## Al₄Ni (space group I4/mmm)
MS2 results
calculated band-gap energy: 0.00 eV

## L11 PdPt (space group R3̄m)
DFT-PBE results
density: 16.24 g/cc
mean nearest-neighbor separation: 2.789 angstrom
unit-cell parameter a: 2.789 angstrom
lattice parameter c: 13.72 angstrom
avg. NN distance at the Pt site (12 neighbors): 2.793 angstrom